{"formula": "clean Si(001)-(2×1) apart from the reaction site", "case": "reaction SnH2* → SnH* + H* (decomposition of an adsorbed fragment; the group's H moves to a surface Si atom that is bonded to its site) bridging neighbouring atoms of two dimers in one row (Si and Si), surface cell area 2.36 nm²", "xc": "HSE06-D3(BJ)//r²SCAN+rVV10", "remark": "r2SCAN+rVV10 missed its lab check on barriers; a state with two lone dangling bonds may have a lower, spin-polarized form", "activation barrier [eV]": 0.59, "activation energy of the reverse reaction [eV]": 1.00}
{"formula": "amorphous SiO2 surface with a coverage of 4.1 OH/nm²", "case": "etch step (*O)3SiF + PF5(g) → (*O)2SiF2 + *OPF4 (PF5 breaking the Si-O back bond), 1.45 nm² slab cell, reaction at the Si with starting bonds of 1.56 Å to F and 1.61, 1.62 and 1.63 Å to O, of which the 1.61 Å one is cleaved", "xc": "RPBE//r²SCAN+rVV10", "remark": "r2SCAN+rVV10 missed its lab check on barriers; one patch of a glass that a learned potential made; one site of one small amorphous model; the surface is metastable, as it has a lower form", "reaction barrier measured from the adsorbed initial state [eV]": 1.60, "barrier height relative to the separated reactants [eV]": 1.64, "reverse barrier height [eV]": 0.74, "ΔE‡_overall (maximum of E_j − E_i with state j after state i) [eV]": 1.64}